Simulation summary

- NbMo3Al2C2 (space group P3m1), Ge substituting for Al (next to 6 Al, 3 Mo and 3 Nb), 1 in 8: r²SCAN lattice parameter a 3.044 angstrom, c 13.48 angstrom, mean distance between the dopant and its 12 nearest neighbours 2.907 angstrom, per-atom volume change ΔV/V0 -0.220 %
- In₄AsSb₃ (space group P3m1), neutral Sb vacancy defect (site 1 of 3), 32-site supercell: HSE N(E) within ~0.4 eV of EF 0.087 states/eV per atom